DFT results

r2SCAN meta-GGA predicts that a scheelite-type AgReO4(001) slab (5.7 Å thin film) has a calculated bandgap energy of 2.23 eV.
PET-OMAD-S (machine-learned potential) predicts that a W2CO(11-20) slab (P3m1, trigonal) (5.9 Å thin film) has a surface energy of 1.37 J/m^2.
RPBE predicts that a neutral tantalum vacancy defect (v_Ta) in Ta2O5 (Cmmm, orthorhombic) (28-atom host supercell) (remark: doubtful: the moment doesn't fit the electron count, so bands are partly filled on this k-mesh) has a total spin moment ms of the cell of 1.741 μ_B and a maximum atom-resolved spin moment of 0.973 μ_B.
r2SCAN+rVV10+SOC predicts that P substituting for Te in SnSiTe (P4/nmm) (1 in 8) has an average DOS within approximately ±0.4 eV of the Fermi level of 0.381 states/eV per atom.